Simulation summary

* tetragonal In2TaTi (P4/mmm): r2SCAN+rVV10 D(E) averaged from about 0.2 eV below to about 0.2 eV above EF 0.553 states/eV per atom
* inverse Heusler GaNiFe2, same cell size and shape as Fe2NiSi: r2SCAN-L D(E) averaged from about 0.2 eV below to about 0.2 eV above EF 0.442 states/eV per atom, ⟨vF⟩ 4.367 10⁵ m/s, DOS spin polarization near EF -3.00 %, maximum local spin moment 2.625 Bohr magnetons
* rhombohedral Al2Ga3N4P (R3m): optB88-vdW D(E) averaged from about 0.2 eV below to about 0.2 eV above EF 0.069 states/eV per atom
* cubic ZnIrFeTa (F-43m): GGA-PBEsol D(E) averaged from about 0.2 eV below to about 0.2 eV above EF 0.213 states/eV per atom, ⟨vF⟩ 2.505 10⁵ m/s
* trigonal LaAg2As2 (P-3m1): r²SCAN D(E) averaged from about 0.2 eV below to about 0.2 eV above EF 0.589 states/eV per atom, directionally averaged bare plasma frequency 4.118 eV, basal-plane Drude plasma energy ħω_p 4.146 eV, ωp ∥ c 4.061 eV, directionally averaged resistivity–mean free path product 15.39 10⁻¹⁶ Ω m², resistivity–mean free path product in the basal plane 15.64 10⁻¹⁶ Ω m²
* tetragonal Al3Cu (P4/nmm), same cell size and shape as AgAl3: r²SCAN D(E) averaged from about 0.2 eV below to about 0.2 eV above EF 0.347 states/eV per atom
* orthorhombic AlGaNbTi (Pmmm), -1% (100) biaxial strain: r2SCAN+SOC D(E) averaged from about 0.2 eV below to about 0.2 eV above EF 0.505 states/eV per atom, ⟨vF⟩ 5.205 10⁵ m/s, E(ε) − E(0) 1.171 meV/atom, average of the two in-plane principal stresses (tension taken as positive) -1.465 GPa
* tetragonal Zn2Cu2La (I4/mmm), (110) biaxial strain, ε∥ = +3%, ε⊥ = 0: AM05 D(E) averaged from about 0.2 eV below to about 0.2 eV above EF 0.664 states/eV per atom, E(ε) − E(0) 16.13 meV/atom, average of the two in-plane principal stresses (tension taken as positive) 4.531 GPa
* cubic PdMoHf2 (Fm-3m): v2-sregTM D(E) averaged from about 0.2 eV below to about 0.2 eV above EF 0.402 states/eV per atom, ⟨vF⟩ 4.290 10⁵ m/s
* RuIrNiAl3 (P4mm): LDA D(E) averaged from about 0.2 eV below to about 0.2 eV above EF 0.268 states/eV per atom
* monoclinic CoMnP4 (P2/m): PBEsol+SOC D(E) averaged from about 0.2 eV below to about 0.2 eV above EF 0.320 states/eV per atom, maximum local spin moment 0.501 Bohr magnetons, largest magnitude of the atomic orbital moment μL 0.006 Bohr magnetons
* Ti2SiGe (Pmmm): vdW-DF-cx D(E) averaged from about 0.2 eV below to about 0.2 eV above EF 0.601 states/eV per atom, ⟨vF⟩ 3.547 10⁵ m/s
* tetragonal SnTlMn (I4mm): TASK D(E) averaged from about 0.2 eV below to about 0.2 eV above EF 0.556 states/eV per atom, ⟨vF⟩ 7.250 10⁵ m/s, DOS spin polarization near EF -24.99 %, maximum local spin moment 4.167 Bohr magnetons
* cubic BiAlNb6 (Pm-3), same cell size and shape as Nb6InBi: GGA-PBEsol D(E) averaged from about 0.2 eV below to about 0.2 eV above EF 1.347 states/eV per atom
* tetragonal SnRuLu (P4/nmm), same cell size and shape as LaRuSn: GGA-PBEsol D(E) averaged from about 0.2 eV below to about 0.2 eV above EF 0.730 states/eV per atom, directionally averaged bare plasma frequency 3.213 eV, basal-plane Drude plasma energy ħω_p 3.294 eV, ωp ∥ c 3.045 eV, directionally averaged resistivity–mean free path product 18.32 10⁻¹⁶ Ω m², resistivity–mean free path product in the basal plane 17.58 10⁻¹⁶ Ω m²
* FeCuO (P4/nmm): WC (remark: not the ground state) D(E) averaged from about 0.2 eV below to about 0.2 eV above EF 0.653 states/eV per atom, DOS spin polarization near EF -33.37 %, maximum local spin moment 2.831 Bohr magnetons